Computed values

cubic Rh7Al in Fm-3m | r2SCAN | average net Bader charge per Rh atom -0.30 e | average net Bader charge per Al atom 2.08 e
monoclinic NaHS3 in P21 | r2SCAN | absolute value of the nuclear quadrupole coupling constant of hydrogen 0.084 MHz | highest ν_NQR(H) 0.067 MHz
tetragonal Hf2Pt2In in P4/mbm | r2SCAN | DOS at EF with SOC 0.39 per eV per atom
PdCr6S8 in R-3 | r2SCAN | electron DOS effective mass 4.9 m₀ | effective density of states at the conduction band edge at 300 K 2.7e+20 cm^-3 | E(next same-spin CB) − E(lowest CB) 0.00 eV | valence-band hole effective mass 1.0 m₀ | valence-band density-of-states effective mass 1.0 m₀ | effective density of states in the valence band at 300 K 2.5e+19 cm^-3
tetragonal MnNi6Rh in P4/mmm | r2SCAN | ρ × λ (worst axis) 8.36 ×10⁻¹⁶ Ω m² | degree of spin polarization of the current 60 %
C12H14MnN4O14 in P-1 | r2SCAN+U+rVV10 | Mn atomic magnetic moment μ(Mn) 4.14 Bohr magnetons
La4SnAs2Se in P2/m | r2SCAN+rVV10 | stiffness coefficient c46 19.0 GPa
orthorhombic TiZn16 in Cmcm | r2SCAN | average Bader volume of Ti 11.2 Å³ | average Bader volume of Zn 14.7 Å³